Computed values

With rev-vdW-DF2, we obtain for the band of the Si-O stretch of O bonded to Hf and Si (the higher in wavenumber of 2 such; one mode per cell) at the reacting site after the step (O)2Hf(NEtMe)2* + H2O → (O)2Hf(NEtMe)(OH)* + HNEtMe (earlier: Hf(NEtMe)4 binds at O-H and loses NEtMe as HNEtMe, then the grafted group loses NEtMe as HNEtMe to another O-H) on amorphous SiO2 with 4.1 OH/nm² (1.5 nm² cell) (remark: not checked against measurements; one small patch, and a learned potential made the glass; the product may have lower forms) an infrared intensity (per cell, field normal to the surface) of 160 km/mol.